DFT results

rhombohedral AlBeBON2 (R3m) by DFT (r2SCAN) -> shear modulus 248 GPa, Young's modulus 575 GPa
monoclinic Zr8O3N2 (C2/m) by DFT (r2SCAN) -> shear modulus 104 GPa, Young's modulus 262 GPa
trigonal MnRe2B2 (P-3m1) by DFT (r2SCAN) -> shear modulus 121 GPa, Young's modulus 310 GPa
rhombohedral BiSiSe3 (R-3) by r2SCAN+rVV10 -> shear modulus 15 GPa, Young's modulus 37 GPa
Li2FeF4 (Cmcm) by r2SCAN+U -> shear modulus 40 GPa, Young's modulus 102 GPa
FeBe3 (Pm-3m), no spin by DFT (r2SCAN) -> shear modulus 56.8 GPa, Young's modulus 154 GPa
rhombohedral NiCoSi4 (R-3m) by DFT (r2SCAN) -> shear modulus 88 GPa, Young's modulus 228 GPa
monoclinic Ga3ZnFe2Ge2 (P21/c) by DFT (r2SCAN) -> shear modulus 73 GPa, Young's modulus 181 GPa
tetragonal ZnGa2S4 (zinc gallium sulfide) (P-42m) by DFT (PBEsol) -> shear modulus 33 GPa, Young's modulus 83 GPa
triclinic Hf7SrO15 (P-1) by DFT (r2SCAN) -> shear modulus 78 GPa, Young's modulus 202 GPa
orthorhombic Fe2CrP3 (Pnma) by DFT (r2SCAN) -> shear modulus 126 GPa, Young's modulus 288 GPa
tetragonal SnFr4Te4 (I-42m) by r2SCAN+rVV10 -> shear modulus 3 GPa, Young's modulus 9 GPa
triclinic NbLi4O5 (P-1) by DFT (r2SCAN) -> shear modulus 51 GPa, Young's modulus 127 GPa
cubic NbMn2Si (Fm-3m) by r2SCAN+rVV10 -> shear modulus 124 GPa, Young's modulus 320 GPa
Re9Os9B2 (P-6m2) by DFT (r2SCAN) -> shear modulus 243 GPa, Young's modulus 607 GPa
Co2GeAs (P-6m2) by DFT (r2SCAN) -> shear modulus 56 GPa, Young's modulus 149 GPa
α-cobaltous sulfate by r2SCAN+U -> shear modulus 44 GPa, Young's modulus 111 GPa
tetragonal Bi3In4Sb (I-42m) by r2SCAN+rVV10 -> shear modulus 18 GPa, Young's modulus 47 GPa
KBaAuTe (P4/nmm) by DFT (r2SCAN) -> shear modulus 12 GPa, Young's modulus 31 GPa
orthorhombic VMgO2 (Pmmn) by r2SCAN+U -> shear modulus 120 GPa, Young's modulus 293 GPa
D03 WTa3 by DFT (r2SCAN) -> shear modulus 75 GPa, Young's modulus 202 GPa
orthorhombic NiTaB (Pnma) by DFT (PBEsol) -> shear modulus 184 GPa, Young's modulus 456 GPa
trigonal Co9Ta2Si (P-3m1) by DFT (r2SCAN) -> shear modulus 91 GPa, Young's modulus 241 GPa
orthorhombic HgPtSr2 (Amm2) by r2SCAN+rVV10 -> shear modulus 20 GPa, Young's modulus 53 GPa